Simulation summary

LuAl<sub>3</sub>N<sub>4</sub> (P3m1, #156) by r2SCAN => direction-averaged hole mass m<sub>h</sub> (harmonic mean) 1.001 m0